First-principles data

BEEF-vdW run on (112̄0)-oriented InBSb₂ surface (P3m1), 6.1-Å-thick slab finished: work function = 4.18 eV
DFT-LDA run on Rh, (0001) film, about 13 Å thick, with Ru for the outermost Rh finished: work function = 5.33 eV
DFT-LDA run on TaWS₃Se, nanosheet (remark: doubtful) finished: work function = 5.78 eV
r²SCAN run on (110)-oriented Ca₅RhPd₄ surface (P4/mmm), 7.4-Å-thick slab finished: work function = 3.33 eV
r²SCAN run on Mn₃Rh, (111) thin film, ≈8 Å thick, Mn → Fe substitution at the outermost Mn sites (remark: doubtful: the cells may be in different spin or electronic states, so their differences needn't come from the stated change) finished: work function = 4.89 eV
GGA-PBEsol run on FeSi, (110) thin film, ≈14 Å thick, Fe → Mn substitution at the outermost Fe sites finished: work function = 4.85 eV
GGA-PBEsol run on (101)-oriented NbAu₂Zn₃ surface (P4/mmm), 11.1-Å-thick slab finished: work function = 4.77 eV
HISS run on Sr3Mg2 (P4/mmm), (110) surface, 11.8 Å film finished: work function = 2.76 eV
r2SCAN+rVV10 run on Sc4FeCo3 (I4/mmm), (100) surface, 6.5 Å film finished: work function = 4.18 eV
HSE run on YPd2Si (P63/mmc), (10-10) surface, 7.3 Å film finished: work function = 3.66 eV
r²SCAN run on (100)-oriented RhCuSe₄ surface (P2/m), 4.8-Å-thick slab finished: work function = 5.61 eV
r²SCAN run on HfZrS₂Te₂, Sb_{Te} defect in a sheet, doped with 8.33% antimony (remark: doubtful) finished: work function = 5.39 eV
HSE12s run on Cu2Ni3Ge2 (R-3m), (0001) surface, 12.3 Å film finished: work function = 4.06 eV
GGA-PBEsol run on (100)-oriented SrAu₂ZnGa surface (I4̄m2), 10.7-Å-thick slab finished: work function = 3.66 eV
HSE run on (100)-oriented Sc₃SnO surface (P4/mbm), 12.3-Å-thick slab finished: work function = 2.67 eV
r2SCAN+rVV10 run on NbWTe₄ (Cm), nanosheet, 1-layer-thick film finished: work function = 5.12 eV